Nb6C5N in P-31m by LDA (remark: doubtful: it includes the strain energy of another functional's geometry) -> formation enthalpy -0.77 eV per atom
beta-TaNO in P21/c, (110) surface, 7.0 Å film by PBEsol -> conduction band minimum below the vacuum level 3.69 eV
V2AlN(11-20) slab in R-3m, No. 166, 5.7-Å-thick slab by PET-OMat-S (machine-learned potential) -> surface energy γ 2.17 J/m2
Co3Si2Ge2 in Cm by LDA (remark: doubtful: it includes the strain energy of another functional's geometry) -> mixing enthalpy with respect to C2/m Co3Ge4 and C2/m Co3Si4 13.33 meV/atom
AuAg2GeSe4 in I-4, Sb substituting for Ag (site 2 of 2), 1 in 8 by r2SCAN -> average distance from the dopant site to its 4 nearest neighbors 2.772 angstrom, lattice volume change on a per-atom basis 0.898 %
Ca2Fe2Ge2N(010) slab in C2/m, No. 12, 9.8-Å-thick slab by HSE06 (remark: doubtful: it includes the strain energy of another functional's geometry) -> surface energy γ 1.44 J/m2
kesterite-type Cu2ZnGeS4, Rh_Ge, 1 out of 4 by MACE-MPA-0 (machine-learned potential) -> substitutional energy 1.16 eV
Sc4NS(010) slab in C2/m, No. 12, 8.4-Å-thick slab by LDA -> WF 3.13 eV
TiMo5N6 in I4/mmm, No. 139 by MACE-MPA-0 (machine-learned potential) -> formation enthalpy -0.33 eV per atom
Ti5S4 in I4/m, (110) surface, 13.2 Å film by PBEsol -> surface energy γ 0.74 J/m2
In2Al3P4Sb in Cm, No. 8 by r2SCAN+SOC -> m_h* (harmonic average over directions) 0.275 m₀
YRu2GeSi in I4mm, No. 107 by LDA (remark: doubtful: it includes the strain energy of another functional's geometry) -> formation enthalpy -0.78 eV per atom
Nb3VO10 in P1 by LAK (remark: doubtful: it includes the strain energy of another functional's geometry) -> mixing enthalpy with respect to C2/c Nb2O5 and C2/c V2O5 10.93 meV/atom
LaPdBi2 in C2/m, neutral Pd vacancy, 32-atom cell, from the pure elements by HSE06 (remark: doubtful: it includes the strain energy of another functional's geometry) -> ΔE_f 1.07 eV
ScAlN2, film, in (001) orientation,, approximately 8 Å thick, {100} in cubic notation, with indium replacing the outermost scandium by HSE12 -> conduction band minimum below the vacuum level 1.74 eV
TiCoAl(010) slab in Cmcm, No. 63, 10.4-Å-thick slab by HSE06 -> WF 4.38 eV